Simulation summary

formula, space group, case, theory, result
MnSn5Se6, C2/m, "(001) surface, ending in half a plane of Sn over Se", r2SCAN+rVV10, perpendicular relaxation of the outermost tin atoms away from the slab's central plane -0.29 Å
brannerite-type manganese(II) metavanadate, "C2/m, #12", "(101̄) facet, O termination above O and VO", r2SCAN+U, perpendicular relaxation of the outermost oxygen atoms away from the slab's central plane -0.13 Å
Zr₃Ga₂, "P4/mbm, #127", "(100) facet, half a layer of Zr termination above Ga", DFT-r2SCAN, perpendicular relaxation of the outermost zirconium atoms away from the slab's central plane -0.22 Å
D019 MoCo₃, "P6₃/mmc, #194", "(0001) facet, MoCo₃ termination above MoCo₃", DFT-r2SCAN, perpendicular relaxation of the outermost molybdenum atoms away from the slab's central plane -0.12 Å; perpendicular relaxation of the outermost cobalt atoms away from the slab's central plane -0.02 Å
SrAgGa₆, "P4/mmm, #123", "(101) facet, half a layer of Sr termination above Ga", DFT-r2SCAN, perpendicular relaxation of the outermost strontium atoms away from the slab's central plane -0.21 Å
IO₂F (iodine dioxide fluoride), "P2₁2₁2₁, #19", "(101) facet, F termination above O", r2SCAN+rVV10, perpendicular relaxation of the outermost fluorine atoms away from the slab's central plane 0.01 Å
Ba₄Bi₃O₁₀, "I4/mmm, #139", "(105) facet, half a layer of Ba₂O termination above O", DFT-r2SCAN, perpendicular relaxation of the outermost oxygen atoms away from the slab's central plane -0.49 Å; perpendicular relaxation of the outermost barium atoms away from the slab's central plane -0.41 Å
ScZn₂, "P6₃/mmc, #194", "(101̄1) facet, half a layer of Zn termination above ScZn", DFT-r2SCAN, perpendicular relaxation of the outermost zinc atoms away from the slab's central plane -0.31 Å
AgNTe₂, "Cmmm, #65", "(110) facet, half a layer of Te termination above Ag, pattern: 2 of 2 that end so", r2SCAN+rVV10, perpendicular relaxation of the outermost tellurium atoms away from the slab's central plane -0.12 Å
Ge5Te4Se, C2/m, "(31-2) surface, ending in Ge5Te4Se over Ge5Te4Se", r2SCAN+rVV10, perpendicular relaxation of the outermost germanium atoms away from the slab's central plane -0.13 Å; perpendicular relaxation of the outermost tellurium atoms away from the slab's central plane 0.12 Å; perpendicular relaxation of the outermost selenium atoms away from the slab's central plane -0.10 Å
C40 titanium disilicide, -, "(101̄1) facet, half a layer of Si termination above Si", DFT-r2SCAN, perpendicular relaxation of the outermost silicon atoms away from the slab's central plane -0.57 Å
MgZr₃N₄, "I4/mmm, #139", "(100) facet, MgZr₃N₄ termination above MgZr₃N₄", DFT-r2SCAN, perpendicular relaxation of the outermost zirconium atoms away from the slab's central plane -0.11 Å; perpendicular relaxation of the outermost nitrogen atoms away from the slab's central plane 0.00 Å; perpendicular relaxation of the outermost magnesium atoms away from the slab's central plane -0.05 Å
Sc₂S₃ (scandium sesquisulfide), "C2/m, #12", "(101̄) facet, Sc₂S₃ termination above Sc₂S₃", DFT-r2SCAN, perpendicular relaxation of the outermost scandium atoms away from the slab's central plane -0.14 Å
Ba2CaWO6, I4/m, "(001) surface, ending in half a plane of Ba over O", DFT-r2SCAN, perpendicular relaxation of the outermost barium atoms away from the slab's central plane -0.42 Å
AgFeS2, I-42d, "(101) surface, ending in half a plane of S over Fe", DFT-r2SCAN, perpendicular relaxation of the outermost sulfur atoms away from the slab's central plane 0.20 Å
MnAl3, I4/mmm, "(112) surface, ending in MnAl3 over MnAl3", DFT-r2SCAN, perpendicular relaxation of the outermost aluminum atoms away from the slab's central plane 0.15 Å; perpendicular relaxation of the outermost manganese atoms away from the slab's central plane -0.10 Å